Calculated properties

At the r²SCAN level, O vacancy with 2 added F atoms near the amorphous HfO2/amorphous In2O3 interface (z = 0.6 Å into amorphous In2O3, with z = 0 at interface 1) (remark: one site in one model; not checked against measurements) shows an E_b relative to 2 free F atoms (positive if bound), at fixed charge q = +1 of 8.65 eV and an E_b relative to 2 free F atoms (positive if bound), at fixed charge q = 0 of 9.73 eV.
According to HISS, O vacancy with 2 added F atoms near the amorphous SiO2/amorphous InGaZnO4 interface (z = 3.1 Å into amorphous InGaZnO4, with z = 0 at interface 2) (remark: one site in one model; a lower structure may be missing; not checked against measurements) has a binding energy against dissociation into 2 free F atoms (positive = bound), at E_F = E_V of amorphous InGaZnO4 of 3.57 eV and an E_b relative to 2 free F atoms (positive if bound), E_F at midgap of a-InGaZnO4 of 7.12 eV.
According to r²SCAN, O vacancy with 2 added F atoms near the amorphous HfO2/amorphous InGa3Zn2O8 interface (z = 2.0 Å into amorphous HfO2, with z = 0 at interface 1) (remark: one site in one model; includes a wider rearrangement of the stack; a lower structure may be missing; not checked against measurements) has an E_b relative to 2 free F atoms (positive if bound), at fixed charge q = +2 of 5.94 eV, a binding energy against dissociation into 2 free F atoms (positive = bound), at E_F = E_V of amorphous InGa3Zn2O8 of 5.94 eV, an E_b relative to 2 free F atoms (positive if bound), E_F at midgap of a-InGa3Zn2O8 of 6.10 eV and a total detachment energy of 2 F to free atoms, Fermi level at the conduction band edge of amorphous InGa3Zn2O8 of 7.81 eV.
At the HSE level, O vacancy with 2 added F atoms near the amorphous HfO2/amorphous SiO2 interface (z = 0.3 Å into amorphous HfO2, with z = 0 at interface 1) (remark: one site in one model; a lower structure may be missing; not checked against measurements) shows a binding energy against dissociation into 2 free F atoms (positive = bound), at E_F = E_V of amorphous HfO2 of 4.31 eV and an E_b relative to 2 free F atoms (positive if bound), E_F at midgap of a-HfO2 of 9.86 eV.
At the HISS level, an O vacancy with added 2 F near the interface of orthorhombic Hf0.5Zr0.5O2(100) on amorphous SiO2 (within orthorhombic-phase Hf0.5Zr0.5O2 at a distance of 0.3 Å from interface 1) (remark: one site in one model; not checked against measurements) shows an E_b relative to 2 free F atoms (positive if bound), at fixed charge q = +1 of 8.70 eV, an E_b relative to 2 free F atoms (positive if bound), at fixed charge q = 0 of 10.84 eV and a binding energy (positive if bound) relative to 2 free F atoms (Fermi level at the CBM of orthorhombic Hf0.5Zr0.5O2) of 9.46 eV.
According to HISS, a regular C-C bond with added 2 F near the interface of SiO2 on the polar faces of 4H-SiC (model 4) (at a depth of 1.1 Å in 4H-SiC, measured from interface 1 between its Si face (0001) and SiO2) (remark: one site in one model; the passivant doesn't stay bonded at the defect; not checked against measurements) has an E_b relative to 2 free F atoms (positive if bound), at fixed charge q = -2 of 9.21 eV and a binding energy (positive if bound) relative to 2 free F atoms (Fermi level at the CBM of 4H-SiC) of 7.69 eV.
At the r²SCAN level, O vacancy with 2 added F atoms near the amorphous Al2O3/amorphous InGaZnO4 interface (z = 2.5 Å into amorphous InGaZnO4, with z = 0 at interface 2) (remark: one site in one model; not checked against measurements) shows an E_b relative to 2 free F atoms (positive if bound), at fixed charge q = 0 of 9.41 eV and a total detachment energy of 2 F to free atoms, Fermi level at the conduction band edge of amorphous InGaZnO4 of 9.41 eV.
According to HISS, O vacancy with 2 added F atoms near the amorphous HfO2/amorphous InGaZn4O7 interface (z = 1.8 Å into amorphous HfO2, with z = 0 at interface 1) (remark: one site in one model; the defect moves or rebonds away from this site; a lower structure may be missing; not checked against measurements) has a binding energy against dissociation into 2 free F atoms (positive = bound), at E_F = E_V of amorphous InGaZn4O7 of 2.24 eV, an E_b relative to 2 free F atoms (positive if bound), E_F at midgap of a-InGaZn4O7 of 5.63 eV and a total detachment energy of 2 F to free atoms, Fermi level at the conduction band edge of amorphous InGaZn4O7 of 9.03 eV.